Simulation summary

Compound; Space group; System; Theory; Remark; Result
K2PtC2; P-3m1, no. 164; -; r²SCAN; -; volume 23.8 Å³ per atom
VRhGe; F-43m, no. 216; -; GGA-PBEsol; doubtful; static dielectric constant 45.0
RbNaZnS2; C2/c, no. 15; [010], [100] shear strain component = +3.6%; r²SCAN; -; calculated smallest direct gap 2.894 eV
SrAuSn; P4/nmm, no. 129; -; SevenNet-l3i5 (machine-learned potential); -; bulk modulus 35 GPa